According to r2SCAN+rVV10, In+Ta co-substituted HfO2 with the tetragonal P42/nmc structure (cation-site fractions: 6.25% In, 6.25% Ta) (stress-free, one quasi-random Hf28In2Ta2O64 cell) (remark: the tetragonal cell is distorted, and is tetragonal only on average) has a mean Born effective charge on In atoms of 3.60 e, a mean Born effective charge on Hf atoms of 5.26 e, a mean Born effective charge on Ta atoms of 6.12 e and a mean Born effective charge on O atoms of -2.61 e.